[G0W0 with spin-orbit coupling] BaGe2TeSe4 [I4122]: computed VBM–CBM gap = 2.09 eV